underdense amorphous InGaZnO4 of density 4.75 g/cm³, O atom (neighbours In at 2.00 Å (which has 4 O), In at 2.02 Å (4 O); 1.95 Å from the defect) with the most spin in its sphere at an O vacancy holding one H (charge 0; as H on metal; the missing O was bonded to 3 In; nearest metals In at 2.2 Å, In at 2.3 Å, In at 2.4 Å, Zn at 3.2 Å and In at 3.7 Å) by DFT (r2SCAN) (remark: a learned potential made the glass; it may ionize in a larger cell; this form is never the stable one in HSE06) -> s-orbital spin population in the atom's PAW sphere 0.005 electrons, l = 1 projected spin population in the atom's PAW augmentation sphere 0.182 electrons
a-InGaZnO (In:Ga:Zn = 1:3:6), In atom (neighbours O at 2.09, 2.09, 2.16, 2.24, 2.24 and 2.29 Å; nearest metal Ga at 3.02 Å; 4.97 Å from the defect) at an O vacancy with one H 2.3 Å away (charge 0; as H on metal; the missing O was bonded to 1 Ga and 2 Zn; the metals nearest to the vacant site are Ga at 1.7 Å, Zn at 1.8 Å, Zn at 2.2 Å, Zn at 2.6 Å and Ga at 3.2 Å) by DFT (r2SCAN) (remark: a learned potential made the glass; this form is never the stable one in HSE06) -> s-orbital spin population in the atom's PAW sphere 0.003 electrons, l = 1 projected spin population in the atom's PAW augmentation sphere 0.002 electrons, d-orbital spin population in the atom's PAW sphere 0.001 electrons